First-principles data

According to DFT (PBEsol), Pd3Pb2Sb(11-20) surface in P63/mmc, No. 194 has a vacuum work function of 4.5 eV.
At the Boltzmann equation in r2SCAN+rVV10 level, CdGa2SnP4 in I-4, No. 82 (temperature: 300) shows a r²SCAN+rVV10 κl,avg at T = 300 K of 26.4 W/m·K, a smallest principal value of the lattice thermal conductivity tensor at 300 K from the Boltzmann transport equation with r²SCAN of 24.02 W/m·K, a ratio of largest to smallest principal lattice thermal conductivity at 300 K from the phonon Boltzmann equation at the r²SCAN level of 1.15, an average phonon linewidth-to-frequency ratio at 300 K from the Boltzmann transport equation with r2SCAN of 0.34 % and a wave-like tunneling fraction of the lattice thermal conductivity at 300 K from the Boltzmann transport equation with r2SCAN of 0.16 %.
At the r2SCAN meta-GGA level, Mg2NbO2F3 in Pm shows an enthalpy of formation of -3.3 eV/atom.
At the r2SCAN meta-GGA level, DyTa3S6 in P6322 shows a mean atomic volume of 20 Å3/atom.
According to r2SCAN meta-GGA, ScTi2W2MoC6 in P63/mmc, No. 194 has a shear modulus G of 208 GPa and a Young's modulus of 508 GPa.
According to r2SCAN meta-GGA, Cs2Sn2O3 in R-3m, No. 166 has an enthalpy of formation of -1.6 eV/atom.
At the r2SCAN meta-GGA level, RbCu2VTe4 in Ama2, No. 40 shows a ρ_calc of 5.22 g/cm³, an energy above the convex hull of competing phases of -6 meV atom⁻¹ and an E_coh of 3.32 eV/atom.
According to r2SCAN+rVV10, HfGeSe3 in R3m, No. 160 has a shear modulus G of 22 GPa and a Young's modulus of 52 GPa.
According to r2SCAN meta-GGA, Sr4Ge3O10 in I4/mmm, No. 139 has a shear modulus G of 104 GPa and a Young's modulus of 258 GPa.
At the r2SCAN+rVV10 level, SmInN2 in R-3m, No. 166 shows a mean atomic volume of 14 Å3/atom.
At the r2SCAN meta-GGA level, Ti2TaGaH in P4/mmm, No. 123 (remark: the magnetic order is undecided) shows a magnetic moment of 0.1 μB per atom.
According to r2SCANh, InAl4BiSb4 in P3m1, No. 156 has a magnetic moment of 0.0 μB per atom.
According to r2SCAN meta-GGA, MgCuGa2 in P42/mnm, No. 136 has a ρ_calc of 5.47 g/cm³, an energy above the convex hull of competing phases of 161 meV atom⁻¹, an E_coh of 2.85 eV/atom and a DOS at EF of 0.37 per eV per atom.
According to r2SCAN meta-GGA, Fe3Co3Ni2 in Pmmm, No. 47 has an enthalpy of formation of -0.1 eV/atom.
According to r2SCAN meta-GGA, Ga6N5 in P3m1 has a spectral width of the transparent region above the lowest plasmon frequency of 0.24 eV, a width of the energy window where the principal components of Re ε differ in sign of 1.08 eV, a C* of 8, a lightness L* of 44, an a* value of 5 and a b* value of -6.
According to r2SCAN+rVV10, Tl2SmCl5 in Pnma, No. 62 has a largest longitudinal-mode acousto-optic figure of merit of 51.25 10⁻¹⁵ s³/kg, a maximum Brillouin figure of merit n⁷p²/(ρv) of 627.9 10⁻⁹ m² s/kg, a pressure derivative of the average refractive index (dn/dP) of 36.50 10⁻³ per GPa and a maximum stress-optic constant C of 13.1 per TPa.
According to r2SCAN+U, TiNbO4 in C2/c, No. 15 has a ρ_calc of 5.38 g/cm³.
At the DFT (PBEsol) level, ThGeC6 in P63mc, No. 186 shows a magnetic moment of 0.0 μB per atom.
At the a learned potential, harmonic, on a structure that the potential relaxed and DFT didn't level, CaCd3Zn2 in P6/mmm (element: Ca) shows a lowest zone-center optical phonon frequency (MLIP, imaginary shown as negative) of 28 cm⁻¹, a ML-potential frequency of the top Gamma-point phonon excluding the LO shift of 197 cm⁻¹, a lowest phonon frequency at cell-doubling wavevectors from a machine-learning potential (negative if imaginary) of -21 cm⁻¹, a largest imaginary phonon frequency from a machine-learning potential (given as negative, 0 if none) of -21 cm⁻¹ and an upper limit of the phonon spectrum predicted by an ML potential of 223 cm⁻¹.
According to r2SCAN+rVV10, Cs2InAsTe in Ima2, No. 46 has a mean atomic volume of 43 Å3/atom.
According to r2SCAN+D4, HfCl in P4/nmm, No. 129 has a mean atomic volume of 21 Å3/atom.
According to r2SCAN meta-GGA, SrY2H4O2 in I4/mmm, No. 139 has a B0 of 76 GPa.
At the HSE06 hybrid DFT level, La2ZnO4 in Pnma, No. 62 shows an enthalpy of formation of -2.9 eV/atom.
According to r2SCAN meta-GGA, YAcO3 in Pnma has a ρ_calc of 7.55 g/cm³, an energy above the convex hull of competing phases of -12 meV atom⁻¹ and an E_coh of 6.98 eV/atom.
At the HSE06 hybrid DFT level, Zn4In2As3I5 in Cmm2 shows a calculated VBM–CBM gap of 1.8 eV.
According to r2SCAN+rVV10, BaLa2Cu2ZnSb4 in I-42d, No. 122 has a ρ_calc of 7.18 g/cm³ and an E_coh of 4.03 eV/atom.
At the r2SCAN meta-GGA level, Ag2MgSiTe4 in I-42m, No. 121 (temperature: 300) shows a largest principal value of the r2SCAN BTE lattice thermal conductivity tensor at 300 K of 1.28 W/m·K, a direction-averaged phonon thermal conductivity of the isotopically pure crystal at 300 K from the Boltzmann transport equation with r2SCAN of 1.18 W/m·K, a Γ_4ph/Γ_total of heat-carrying phonons (r2SCAN, 300 K) of 25 %, a cutoff MFP giving half of the total lattice thermal conductivity at 300 K by the BTE with the r2SCAN meta-GGA of 26.5 nm, a κL along a at 300 K (BTE, r2SCAN) of 1.28 W/m·K and a b-axis lattice thermal conductivity at 300 K from the Boltzmann transport equation with r2SCAN of 1.28 W/m·K.
At the r2SCAN+rVV10 level, NOF3 in R3m shows an enthalpy of formation of -0.6 eV/atom.
According to HSEsol, ZnAuSCl in Pmc21, No. 26 has an enthalpy of formation of -0.7 eV/atom.
At the vdW-DF-cx level, La4Te3I2 in P-3m1 shows a ρ_calc of 6.18 g/cm³, an energy above the convex hull of competing phases of 10 meV atom⁻¹ and a DOS at EF of 0.55 per eV per atom.
At the HSE06 hybrid DFT level, La3MoO6 in R-3 shows a HSE06 BTE mean free path Λ50 at 50% thermal conductivity accumulation at 300 K of 96.1 nm and a 4ph share of heat-carrying phonon scattering at T = 300 K in HSE06 of 3 %.
At the HSE06 hybrid DFT level, Mg2TaN3 in Cmc21, No. 36 shows a calculated minimum direct band gap of 4.33 eV and a calculated band gap with SOC of 4.14 eV.